When Ru2Si3 [Pbcn] is calculated with r2SCAN+rVV10, the calculated band gap is 0.66 eV. Experimentally, it has a band gap of 0.7 eV (orthorhombic, bulk sample, from intrinsic conduction, high-temperature resistivity).

We ran QSGW on MgHg4SeS4 [I-4] and found that its calculated band gap is 1.50 eV.

When strontium platinum hafnium oxide (Sr$_2$PtHfO$_6$) [P2$_1$/c, No. 14] is calculated with HSE06, the calculated band gap is 3.53 eV.

When orthorhombic perovskite ScAlO$_3$ is calculated with HSE06, the calculated band gap is 6.58 eV.

We ran GW (G₀W₀@r2SCAN) on LiHoS2 [R-3m] (remark: 4f levels left out) and found that its calculated band gap is 3.62 eV.

When La2ZnO4 [I4/mmm] is calculated with r2SCAN, the calculated band gap is 1.06 eV.

We ran r2SCAN+rVV10 on Na$_{17}$CaMg$_{18}$RhBi$_{17}$ [Cm, No. 8] and found that its calculated band gap is 0.00 eV.

We ran HSE06 on Sc$_2$Si$_2$S$_7$ [P2$_1$/c, No. 14] and found that its calculated band gap is 2.21 eV.

We ran r2SCAN on Ba3PtZrSe2S4 [Cc] and found that its calculated band gap is 1.62 eV.

We ran DD-r2SCANH with spin-orbit coupling on lithium magnesium bromide (Li$_2$MgBr$_4$) [I4/mmm, No. 139] and found that its calculated band gap is 6.53 eV.

When BiCdO$_2$Cl [P4mm, No. 99] is calculated with r2SCAN+rVV10, the calculated band gap is 2.01 eV.

When CsAlW2O8 [P-3m1] (start: r²SCAN) is calculated with GW (G₀W₀@r2SCAN), the calculated band gap is 7.52 eV.

We ran r2SCAN on BiMg$_4$Se$_2$I [I-4, No. 82] and found that its calculated band gap is 1.79 eV.

When barium lead hafnium sulfide (BaPb$_2$Hf$_2$S$_7$) [Cmc2$_1$, No. 36] is calculated with r2SCANh, the calculated band gap is 2.00 eV.

We ran r2SCAN+rVV10 on Rb11SbTe4 [I4/m] and found that its calculated band gap is 0.92 eV.

When NaLiBa$_2$B$_{12}$Se$_2$ [C2/m, No. 12] is calculated with HSE06, the calculated band gap is 0.95 eV.